Simulation summary

La2ScAlO6 [R-3]
functional: PBE0
calculated smallest direct gap: 6.931 eV

Ta3HfSi4 [Pm]
functional: DFT-LDA
mean distance from the Ta site to its 7 nearest neighbours: 2.630 Å